Simulation summary

Formula, System, Theory, Remark, log10 of the per-bond transition state theory rate in s⁻¹ at 80 °C in pure H2O, log10 of the per-bond transition state theory rate in s⁻¹ at 160 °C in pure H2O
the aqueous cleavage of the Zr-O bond of Zr(OH)3-OZr(OH)3 (a cluster model of ZrO2) by water, "3 further explicit waters, in pure water, hydrolysis", r2SCAN-D4/SMD//B3LYP-D4, "this method missed its lab check; the change with temperature is unreliable; the metal has fewer neighbors than in many solids, so may react far more easily than its film; the metal may hold too few waters; ωB97M-V's barriers on metals are below measured ones; forms with a further bridge, which can be much lower, were left out", 6.0, 7.1